1. As at the Cu(111)/Ru(0001) coincidence interface, one solute atom per 0.72 nm², matched at 13:12 surface cells, rotated by 16.1°, Ru strained by -2.7% and -2.7%: PBEsol (remark: the same calculation in r2SCAN missed its lab check; an idealized interface, with no sites tried inside the Ru; the conductor would break within itself first) Rice-Wang change in the work of separation per solute atom (negative if embrittling) (solute on the Ru fracture surface) -1.47 eV